Simulation summary

Q: What does r²SCAN+rVV10 give for orthorhombic CuLuRbSe3 in Cmcm?
A: The band centre from the Fermi level (filled shells, Cu 3d) is -2.17 eV, the electrons per atom (filled shells, Se 4p) is 4.8 and the band centre from the Fermi level (filled shells, Se 4p) is -2.12 eV.

Task: estimate the r²SCAN+rVV10 result for monoclinic La4Sb2PTe in P2/m.
Answer: band centre from the Fermi level (filled shells, Sb 5p) -2.14 eV, electrons per atom (filled shells, P 3p) 3.9, band centre from the Fermi level (filled shells, P 3p) -2.46 eV, electrons per atom (filled shells, Te 5s) 1.6, band centre from the Fermi level (filled shells, Te 5s) -11.99 eV and electrons per atom (filled shells, Te 5p) 4.4

Q: What does r²SCAN+rVV10 give for BaInBi3 in Pmn21?
A: The band centre from the Fermi level (filled shells, Bi 6s) is -10.97 eV, the electrons per atom (filled shells, Bi 6p) is 3.5 and the band centre from the Fermi level (filled shells, Bi 6p) is -2.61 eV.

Task: estimate the r²SCAN+rVV10 result for monoclinic AuGe2Se2 in C2/m.
Answer: band centre from the Fermi level (filled shells, Se 4p) -3.04 eV

Task: estimate the r²SCAN+rVV10 result for rhombohedral LaBaS2 in R-3m.
Answer: band centre from the Fermi level (filled shells, S 3p) -4.23 eV

Task: estimate the r²SCAN+rVV10 result for monoclinic PdTa2Se4S2 in C2/m.
Answer: band centre from the Fermi level (filled shells, S 3p) -3.61 eV

Task: estimate the r²SCAN+rVV10 result for tetragonal Ga2GeSb in I-42d.
Answer: band centre from the Fermi level (filled shells, Ge 4p) -2.43 eV, electrons per atom (filled shells, Sb 5s) 1.4, band centre from the Fermi level (filled shells, Sb 5s) -9.06 eV, electrons per atom (filled shells, Sb 5p) 3.2 and band centre from the Fermi level (filled shells, Sb 5p) -2.46 eV

Task: estimate the r2SCAN result for monoclinic In2Cu5S7 in C2.
Answer: band centre from the Fermi level (filled shells, S 3p) -3.58 eV

Task: estimate the r²SCAN+rVV10 result for monoclinic SnTiSe4 in P2/m.
Answer: band centre from the Fermi level (filled shells, Se 4p) -2.37 eV

Task: estimate the r2SCAN result for trigonal CrHfAs2 in P-3m1.
Answer: band centre from the Fermi level (filled shells, As 4p) -3.53 eV

Q: What does r2SCAN give for orthorhombic PuCoBaS3 in Cmcm?
A: The band centre from the Fermi level (filled shells, Pu 5f) is -0.81 eV, the electrons per atom (filled shells, S 3p) is 4.8 and the band centre from the Fermi level (filled shells, S 3p) is -3.79 eV.

Q: What does r²SCAN+rVV10 give for monoclinic Ge3Te4 in C2/m?
A: The band centre from the Fermi level (filled shells, Te 5p) is -2.69 eV.